Simulation summary

PBEsol on HSE06 geometries run on baddeleyite-type hafnium(IV) oxide, Ba incorporated on the Hf sublattice, charge -1, spin 1/2, about C1 symmetry, nucleus: Hf with 7 O at 2.02 to 2.32 Å, 2.12 Å from the atom with the most spin (remark: this charge is never the stable one) finished: site spin magnetisation (Voronoi-cell integration) = 0.004 electrons